{"compound": "a-InGaZnO4 (cooling rate 3 K/ps)", "system": "O atom (bonded to 1 Ga and 3 Zn at 1.89 to 2.03 Å), melt-quench model no. 4, without defects", "method": "r2SCAN with semicore states", "remark": "such values missed their lab check; a learned potential made the glass", "quadrupole coupling C_Q of ¹⁷O [MHz]": 1.84}
{"compound": "a-GaZnO (Ga:Zn = 1:5)", "system": "O atom (bonded to 1 Ga and 3 Zn; 3.86 Å from the defect) at interstitial H (charge +1; as a hydroxyl; nearest metals Zn at 2.4 Å, Zn at 2.4 Å, Zn at 2.6 Å, Zn at 2.8 Å and Zn at 2.8 Å)", "method": "HSE06 on r2SCAN geometries", "remark": "such values missed their lab check; a learned potential made the glass; includes a lasting rearrangement of the glass", "quadrupole coupling C_Q of ¹⁷O [MHz]": 2.84}
{"compound": "a-InZnO (In:Zn = 1:1)", "system": "O atom (bonded to 3 In; 3.43 Å from the defect) at an O vacancy holding one H (charge +1; as H on metal; the missing O was bonded to 4 In; nearest metals In at 2.1 Å, In at 2.2 Å, In at 2.8 Å, Zn at 3.2 Å and In at 3.2 Å)", "method": "HSE06 on r2SCAN geometries", "remark": "such values missed their lab check; a learned potential made the glass; includes a lasting rearrangement of the glass", "quadrupole coupling C_Q of ¹⁷O [MHz]": 5.90}
{"compound": "amorphous Ga-Zn oxide (Ga:Zn = 2:1)", "system": "O atom (bonded to 2 Ga and 1 Zn at 1.81 to 1.94 Å), defect-free, quenched sample 2", "method": "HSE06 on r2SCAN geometries", "remark": "such values missed their lab check; a learned potential made the glass", "quadrupole coupling C_Q of ¹⁷O [MHz]": 5.35}
{"compound": "amorphous indium gallium zinc oxide with an atomic ratio of In:Ga:Zn = 2:2:1", "system": "O atom (bonded to 2 In and 2 Ga; 3.67 Å from the defect) at interstitial H (charge -1; as H on metal; nearest metals Ga at 1.8 Å, In at 2.0 Å, In at 2.7 Å, In at 3.0 Å and Ga at 3.0 Å)", "method": "HSE06 on r2SCAN geometries", "remark": "such values missed their lab check; a learned potential made the glass; usually not the lowest form at this charge", "quadrupole coupling C_Q of ¹⁷O [MHz]": -2.54}
{"compound": "a-InGaO (In:Ga = 1:1)", "system": "O atom (bonded to 2 In and 2 Ga at 1.83 to 2.47 Å), melt-quench model no. 1, without defects", "method": "LAK on r2SCAN geometries", "remark": "such values missed their lab check; a learned potential made the glass", "quadrupole coupling C_Q of ¹⁷O [MHz]": 3.74}
{"compound": "amorphous indium gallium zinc oxide with an atomic ratio of In:Ga:Zn = 4:2:3", "system": "O atom (bonded to 2 In, 1 Ga and 1 Zn at 1.88 to 2.24 Å), melt-quench model no. 6, without defects", "method": "LAK on r2SCAN geometries", "remark": "such values missed their lab check; a learned potential made the glass", "quadrupole coupling C_Q of ¹⁷O [MHz]": 2.44}
{"compound": "a-InZnO (In:Zn = 1:2)", "system": "O atom (bonded to 1 In and 3 Zn; 2.93 Å from the defect) at an O vacancy (charge +2; the missing O was bonded to 1 In and 3 Zn; nearest metals In at 2.3 Å, Zn at 2.4 Å, Zn at 2.5 Å, Zn at 2.7 Å and Zn at 3.3 Å)", "method": "LAK on r2SCAN geometries", "remark": "such values missed their lab check; a learned potential made the glass", "quadrupole coupling C_Q of ¹⁷O [MHz]": -1.80}
{"compound": "a-GaZnO (Ga:Zn = 1:2)", "system": "O atom (bonded to 4 Zn; 3.62 Å from the defect) at interstitial H (charge -1; as H on metal; nearest metals Zn at 1.6 Å, Zn at 1.7 Å, Zn at 2.9 Å, Ga at 3.0 Å and Zn at 3.2 Å)", "method": "HSE06 on r2SCAN geometries", "remark": "such values missed their lab check; a learned potential made the glass; usually not the lowest form at this charge", "quadrupole coupling C_Q of ¹⁷O [MHz]": 1.54}
{"compound": "amorphous indium gallium zinc oxide with an atomic ratio of In:Ga:Zn = 3:1:2", "system": "O atom (bonded to 1 In, 1 Ga and 2 Zn at 1.90 to 2.15 Å), melt-quench model no. 6, without defects", "method": "r2SCAN with semicore states", "remark": "such values missed their lab check; a learned potential made the glass", "quadrupole coupling C_Q of ¹⁷O [MHz]": -2.20}
{"compound": "In2O3 in the amorphous phase", "system": "O atom (bonded to 4 In; 3.90 Å from the defect) at an O vacancy holding two H (charge 0; as two H on metals; the missing O was bonded to 4 In; nearest metals In at 1.8 Å, In at 2.4 Å, In at 2.5 Å, In at 3.1 Å and In at 3.7 Å)", "method": "LAK on r2SCAN geometries", "remark": "such values missed their lab check; a learned potential made the glass", "quadrupole coupling C_Q of ¹⁷O [MHz]": -2.40}
{"compound": "amorphous indium gallium zinc oxide with an atomic ratio of In:Ga:Zn = 1:1:2", "system": "O atom (bonded to 2 In and 2 Zn at 1.93 to 2.17 Å), melt-quench model no. 6, without defects", "method": "r2SCAN with semicore states", "remark": "such values missed their lab check; a learned potential made the glass", "quadrupole coupling C_Q of ¹⁷O [MHz]": -1.08}
{"compound": "amorphous indium gallium zinc oxide with an atomic ratio of In:Ga:Zn = 1:3:2", "system": "O atom (bonded to 2 In and 1 Ga at 1.82 to 2.22 Å), melt-quench model no. 7, without defects", "method": "LAK on r2SCAN geometries", "remark": "such values missed their lab check; a learned potential made the glass", "quadrupole coupling C_Q of ¹⁷O [MHz]": 4.50}
{"compound": "a-InGaO (In:Ga = 1:5)", "system": "O atom (bonded to 1 In and 2 Ga; to 3 Ga without the defect; 4.00 Å from the defect) at interstitial H (charge -1; as a hydroxyl; nearest metals Ga at 2.5 Å, Ga at 2.5 Å, Ga at 2.7 Å, Ga at 3.0 Å and Ga at 3.1 Å)", "method": "LAK on r2SCAN geometries", "remark": "such values missed their lab check; a learned potential made the glass; metals trap two of the electrons, and in HSE06 such forms are almost never as stable as charge +1; includes a lasting rearrangement of the glass", "quadrupole coupling C_Q of ¹⁷O [MHz]": -4.01}